First-principles data

With LDA, we obtain for a neutral sulfur vacancy in HfSiS (space group No. 129) (under -1% of biaxial strain in the (001) plane, 24-atom cell, from the pure elements) (remark: doubtful: it includes the strain energy of another functional's geometry) an E_f of 4.29 eV.
Calculations on a neutral calcium vacancy in calcium hexaboride (CaB6) (space group No. 221) (56-atom cell, B-rich) with r2SCAN yield an E_f of 2.01 eV.
With PET-OMat-S (machine-learned potential), we obtain for a neutral tantalum vacancy (site 2 of 2) in Hf2Ta3C5 (space group No. 12) (30-atom cell, from the pure elements) an E_f of 5.03 eV.
With r2SCAN, we obtain for a neutral sulfur self-interstitial in zirconium carbosulfide MAX phase (32-atom cell, from the pure elements) an E_f of 4.99 eV.